Computed values

BEEF-vdW run on Ti2Si2O7 in C2/m, compare: mixture (remark: relaxed again into space group P-1) finished: DFT formation energy E_form (BEEF-vdW) = -2.765 eV per atom, standard deviation σ_BEEF of the formation energy E_f = 0.268 eV per atom, uncertainty in the energy above the competing-phase mixture = 27 meV atom⁻¹, fraction of the ensemble in which it is lower in energy than the mixture of competing phases = 0.00 %
r²SCAN run on Sc4Co3Ru in P4/mmm finished: ΔEf = -0.37 eV per atom